Computed values

[HSE] Sc2Si2O7 [P21/c, #14]: calculated direct band gap = 6.910 eV
[HSE] potassium sodium vanadium oxide (KNa2VO4) [I-42m, #121]: calculated direct band gap = 5.634 eV, hole effective mass m_h* harmonically averaged over directions = 3.978 m₀
[RS-DDH] cesium copper fluoride (CsCuF6) [R-3, #148], constrained to the CsAuF6 lattice: calculated direct band gap = 5.144 eV
[r²SCAN] thallium niobium fluoride (TlNbF8) [Amm2, #38]: calculated direct band gap = 2.882 eV